## aminated m-HfO₂(001) (3.8 μ-NH₂ nm⁻², 3.8 μ-OH nm⁻²), surface Hf atom (bonded to 5 O and N, and to As of the adsorbate; 1.3 Å below the adsorbate-free surface's top heavy atom) beside intact adsorbed AsH3, coverage 0.95 × 10¹⁴ cm⁻²
r2SCAN ΔSCF on r2SCAN+rVV10 geometries results
remark: its lab check passed, but had no case like this; the surface is metastable, as it has a lower form; less sure for a transition metal in a compound
ΔBE(Hf 4f7/2) vs. the substrate peak: -0.22 eV
initial-state Hf 4f7/2 chemical shift referenced to the substrate signal: -0.32 eV
final-state (screening) contribution to the Hf 4f7/2 binding energy shift from the substrate line: 0.10 eV